[HSE06] tetragonal SnHg2F4 [I4/m, no. 87]: theoretical band gap E_g = 2.05 eV
[r2SCAN with independent particles and HSE06's gap, at 589 nm] monoclinic NbGaO4 [C2/m, no. 12]: refractive-index anisotropy Δn at 589 nm (when below the direct energy gap) = 0.074, n at 589 nm (for ħω < direct E_g) = 2.06
[r2SCAN+rVV10] orthorhombic AsOBr [Pbcm, no. 57]: magnetic moment per atom = 0.00 Bohr magnetons per atom
[PBEsol] BaGa2Ge2 [I4/mmm]: electron-phonon-coupling-weighted log-average phonon energy = 6.6 meV, intrinsic London penetration depth = 52 nm, intrinsic coherence length ξ_0 = 101 nm, superconducting gap variation over the Fermi surface = 37 %, λ_ep⟨(ħω)²⟩ = 131 meV²